Simulation summary

We ran DFT-PBEsol on SrMgIrGa (R3m) (on the lattice of SrMgNiGa) and found that its bulk resistivity at room temperature is 37.1 micro-ohm cm. When Ta<sub>5</sub>W (P4/mmm) is calculated with DFT-PBEsol, the bulk resistivity at room temperature is 12.3 micro-ohm cm. We ran DFT-PBEsol on RuIrNiAl<sub>3</sub> (P4mm) and found that its bulk resistivity at room temperature is 8.0 micro-ohm cm. When CaPdGaGe (R3m) is calculated with DFT-PBEsol, the bulk resistivity at room temperature is 31.5 micro-ohm cm. We ran DFT (r2SCAN) on TiTaWPt (F-43m) and found that its bulk resistivity at room temperature is 30.9 micro-ohm cm. We ran DFT (r2SCAN) on Ta<sub>2</sub>HfAl<sub>9</sub> (Fmmm) and found that its bulk resistivity at room temperature is 21.1 micro-ohm cm. We ran DFT (r2SCAN) on MoIr<sub>7</sub> (Fm-3m) and found that its bulk resistivity at room temperature is 7.9 micro-ohm cm. We ran DFT (r2SCAN) on Zr<sub>4</sub>IrGa (I422) and found that its bulk resistivity at room temperature is 109.1 micro-ohm cm. We ran DFT-PBEsol on Sc<sub>2</sub>ZrO (P6<sub>3</sub>/mmc) and found that its bulk resistivity at room temperature is 72.2 micro-ohm cm. We ran DFT-PBEsol on TaWMoAs3 (R3) (on the lattice of TaWMoP3) and found that its bulk resistivity at room temperature is 13.1 micro-ohm cm. When MgCoNi<sub>2</sub>C (P4/mmm) is calculated with DFT (r2SCAN), the bulk resistivity at room temperature is 60.5 micro-ohm cm. When SnSbAs2 (Cm) is calculated with DFT-PBEsol, the bulk resistivity at room temperature is 15.5 micro-ohm cm. We ran DFT (r2SCAN) on Ga2InSb2 (P-3m1) and found that its bulk resistivity at room temperature is 35.5 micro-ohm cm. When HfAgInSn (Pmmm) is calculated with DFT (r2SCAN), the bulk resistivity at room temperature is 16.6 micro-ohm cm. When MgLaCd<sub>2</sub> (Fm-3m) is calculated with DFT-PBEsol, the bulk resistivity at room temperature is 17.1 micro-ohm cm. We ran DFT-PBEsol on Au<sub>3</sub>Pd<sub>2</sub>In (P-6m2) and found that its bulk resistivity at room temperature is 6.6 micro-ohm cm. When Sc<sub>2</sub>TeSe (P-6m2) (uniaxial strain ∥ [0001]: +3%) is calculated with DFT-PBEsol, the bulk resistivity at room temperature is 46.8 micro-ohm cm. We ran DFT (r2SCAN) on HfZrN<sub>2</sub> (I4<sub>1</sub>/amd) and found that its bulk resistivity at room temperature is 16.5 micro-ohm cm. When KIn<sub>4</sub> (I4/mmm) is calculated with DFT-PBEsol, the bulk resistivity at room temperature is 19.1 micro-ohm cm. We ran DFT-PBEsol on Ta<sub>3</sub>Ti<sub>3</sub>CN<sub>2</sub> (P3m1) and found that its bulk resistivity at room temperature is 86.5 micro-ohm cm. When AgCu<sub>2</sub>Al (Ama2) (fixed AgCu<sub>2</sub>Sn cell) is calculated with DFT (r2SCAN), the bulk resistivity at room temperature is 12.3 micro-ohm cm. When Ta<sub>4</sub>Al<sub>3</sub> (P6/mmm) is calculated with DFT (r2SCAN), the bulk resistivity at room temperature is 52.8 micro-ohm cm. When Ti<sub>2</sub>TaSn (Ama2) is calculated with DFT (r2SCAN) (remark: doubtful), the bulk resistivity at room temperature is 165.9 micro-ohm cm. When Pt<sub>2</sub>CuAl<sub>3</sub> (P-3m1) is calculated with DFT-PBEsol, the bulk resistivity at room temperature is 13.3 micro-ohm cm.